- bixbyite In2O3 in Ia-3, carbon atom occupying an oxygen lattice site, charge +2, atom: In with 4 O at 2.05 to 2.21 Å and 1 C at 2.21 Å, 2.2 Å from the defect: r²SCAN Bader charge of In (ground state) 1.75 e, change in the Bader charge of In (from the perfect crystal) -0.19 e